GGA-PBEsol run on zinc-blende-type GaN alloyed with Mg and Ti at cation fractions of 12.5% and 12.5%, respectively, stress-free, Ga₃₆Mg₆Ti₆N₄₈ SQS supercell, one configuration (remark: not checked against measurements) finished: energy difference from the wurtzite phase, E − E_wurtzite = 0.7 meV per formula unit
GGA-PBEsol run on cubic rocksalt (B1) AlN with magnesium and zirconium substituting 8.33% and 8.33% of the cations, respectively, stress-free, Al₄₀Mg₄Zr₄N₄₈ SQS supercell, one configuration (remark: the same calculation in r2SCAN+rVV10 missed its lab check) finished: energy difference from the wurtzite phase, E − E_wurtzite = 137.7 meV per formula unit
GGA-PBEsol run on zinc blende Al₀.₆₇Sc₀.₃₃N doped with 8.33% Lu on the cation sites, stress-free, Al₂₈Sc₁₆Lu₄N₄₈ SQS supercell, one configuration (remark: not checked against measurements) finished: energy difference from the wurtzite phase, E − E_wurtzite = 125.2 meV per formula unit
r²SCAN run on zinc blende Al₀.₈₃Sc₀.₁₇N doped with 8.33% Lu on the cation sites, stress-free, Al₃₆Sc₈Lu₄N₄₈ SQS supercell, one configuration (remark: not checked against measurements) finished: energy difference from the wurtzite phase, E − E_wurtzite = 90.6 meV per formula unit
r²SCAN run on zinc blende Al0.75Sc0.25N with Mg on 2.08% of the cation sites and O on 2.08% of the anion sites, stress-free, one quasi-random Al35Sc12MgN47O cell (remark: not checked against measurements) finished: energy difference from the wurtzite phase, E − E_wurtzite = 102.0 meV per formula unit
DFT-LDA run on zinc blende Al₀.₆₇Sc₀.₃₃N doped with 12.5% Lu on the cation sites, stress-free, Al₂₆Sc₁₆Lu₆N₄₈ SQS supercell, one configuration (remark: not checked against measurements) finished: energy difference from the wurtzite phase, E − E_wurtzite = 147.5 meV per formula unit
r2SCAN+rVV10 run on zinc blende GaN with Zn on 12.5% of the cation sites and Zr on 12.5% of the cation sites, stress-free, one quasi-random Ga36Zn6Zr6N48 cell (remark: not checked against measurements) finished: energy difference from the wurtzite phase, E − E_wurtzite = 5.4 meV per formula unit
GGA-PBEsol run on zinc-blende-type ZnO alloyed with Li and In at cation fractions of 8.33% and 8.33%, respectively, stress-free, Zn₄₀Li₄In₄O₄₈ SQS supercell, one configuration (remark: not checked against measurements) finished: energy difference from the wurtzite phase, E − E_wurtzite = 6.8 meV per formula unit
r2SCAN+rVV10 run on Ca/Hf co-substituted AlN in the layered hexagonal phase, kept flat, with cation-site fractions of 4.17% and 4.17%, respectively, stress-free, Al₄₄Ca₂Hf₂N₄₈ SQS supercell, one configuration (remark: not checked against measurements) finished: energy difference from the wurtzite phase, E − E_wurtzite = 197.4 meV per formula unit
r2SCAN+rVV10 run on layer-ordered Sc-substituted AlN (layered hexagonal, no buckling allowed, 16.7 cation% Sc in total, all in alternate basal planes), Al₄₀Sc₈N₄₈ cell at its equilibrium lattice parameters (remark: not checked against measurements) finished: energy difference from the wurtzite phase, E − E_wurtzite = 151.9 meV per formula unit
DFT-LDA run on rock salt Ga0.75Sc0.25N with Al on 16.7% of the cation sites, stress-free, one quasi-random Ga28Sc12Al8N48 cell (remark: the same calculation in r2SCAN+rVV10 missed its lab check) finished: energy difference from the wurtzite phase, E − E_wurtzite = 364.5 meV per formula unit
r²SCAN run on zinc blende GaN with Nd on 4.17% of the cation sites, stress-free, one quasi-random Ga46Nd2N48 cell (remark: not checked against measurements) finished: energy difference from the wurtzite phase, E − E_wurtzite = 20.1 meV per formula unit
GGA-PBEsol run on B-doped layered hexagonal AlN (12.5% of cation sites, layers held flat), stress-free, Al₄₂B₆N₄₈ SQS supercell, one configuration (remark: not checked against measurements) finished: energy difference from the wurtzite phase, E − E_wurtzite = 268.9 meV per formula unit
GGA-PBEsol run on layered hexagonal (held flat) Ga0.75Sc0.25N with Gd on 16.7% of the cation sites, stress-free, one quasi-random Ga28Sc12Gd8N48 cell (remark: not checked against measurements) finished: energy difference from the wurtzite phase, E − E_wurtzite = 158.0 meV per formula unit
r²SCAN run on h-AlN (layers fixed flat) with 16.7% In on the cation sublattice in fully substituted c-axis columns, Al₄₀In₈N₄₈ cell at its equilibrium lattice parameters (remark: not checked against measurements) finished: energy difference from the wurtzite phase, E − E_wurtzite = 338.5 meV per formula unit
HSE06 on r2SCAN+rVV10 geometries run on AlN constrained to the flat-layered hexagonal structure with In (25% of total cations) progressively filling consecutive cation layers stacked along [0001], Al₃₆In₁₂N₄₈ cell at its equilibrium lattice parameters (remark: not checked against measurements) finished: energy difference from the wurtzite phase, E − E_wurtzite = 377.3 meV per formula unit